- Al2PSb in P3m1, -3% (0001) biaxial strain: DFT-PBEsol relative change in the (0001) interplanar spacing 1.557 %
- AlAsInP in P3m1, +1.2% (0001) biaxial strain: DFT-PBEsol relative change in the (0001) interplanar spacing -0.605 %
- AlBN2 in R3m, -1.5% (0001) biaxial strain: DFT-PBEsol relative change in the (0001) interplanar spacing 0.425 %
- wurtzite zinc sulphide in P63mc, +0.8% (0001) biaxial strain: DFT-PBEsol relative change in the (0001) interplanar spacing -0.493 %